Calculated properties

## orthorhombic SiOS [C2221, #20]
HSE results
mean hole mass within the layers in HSE06: 2.14 mₑ